{"compound": "LiBeSO4F", "space_group": "C2", "method": "HSE06 hybrid DFT", "computed least direct gap [eV]": 8.67, "density [g/cm³]": 2.37, "energy above competing phases [meV/atom]": 33}